With rev-vdW-DF2, we obtain for SrSnO2 in P4mm, tetragonal a cell volume per atom of 17 Å³ per atom. Calculations on Ca2AgSn in Amm2, orthorhombic (uniaxial strain ∥ [001]: -1.6%) with DFT (PBEsol) yield a cell volume per atom of 27 Å³ per atom. With GFN1-xTB (tight binding), we obtain for Ti2CN in Pmm2, orthorhombic (uniaxial strain ∥ [010]: -0.8%) a cell volume per atom of 10 Å³ per atom. Calculations on HfZr3C4 in C2/m, monoclinic (biaxially strained by +1.5% in the (010) plane) with RPBE yield a cell volume per atom of 13 Å³ per atom. With r2SCAN+D3(BJ), we obtain for Al2PAs in P-4m2 a cell volume per atom of 21 Å³ per atom. Calculations on In2GaP3 in P3m1, trigonal (biaxially strained by +1% in the (0001) plane) with DFT (PBEsol) yield a cell volume per atom of 24 Å³ per atom. Calculations on Na2H3CO4F in P21/m, monoclinic (biaxially strained by -2% in the (010) plane) with DFT (r2SCAN) yield a cell volume per atom of 9 Å³ per atom. Calculations on SiGe in Pmma, orthorhombic with GFN1-xTB (tight binding) yield a cell volume per atom of 23 Å³ per atom.